DFT results

According to DFT (r2SCAN), the (10-10) facet of Re<sub>2</sub>C (P6<sub>3</sub>/mmc, no. 194) has a surface energy γ of 3.84 J m-2.
At the r²SCAN+rVV10 level, the (001) facet of TlLaI (P4/nmm, no. 129) shows a surface energy γ of 0.27 J m-2.
At the r²SCAN+rVV10 level, the (041) facet of Mn<sub>2</sub>Pt<sub>5</sub>Ge (Pbam, no. 55) shows a surface energy γ of 1.83 J m-2.
According to DFT (r2SCAN), the (102) facet of AgZn<sub>2</sub>AlTe<sub>4</sub> (I-4, no. 82) has a surface energy γ of 0.32 J m-2.
According to DFT (r2SCAN), the (210) facet of MgRu<sub>2</sub>O<sub>6</sub> (P4<sub>2</sub>/mnm, no. 136) has a surface energy γ of 1.31 J m-2.
At the r²SCAN+rVV10 level, the (100) facet of orthorhombic magnesium tin nitride shows a surface energy γ of 1.95 J m-2.
At the DFT (r2SCAN) level, the (211) facet of K<sub>2</sub>MgO<sub>2</sub> (Ibam, no. 72) shows a surface energy γ of 0.59 J m-2.
According to DFT (r2SCAN), the (001) facet of Lu<sub>2</sub>CoGa<sub>8</sub> (P4/mmm, no. 123) (NSP calculation) has a surface energy γ of 1.11 J m-2.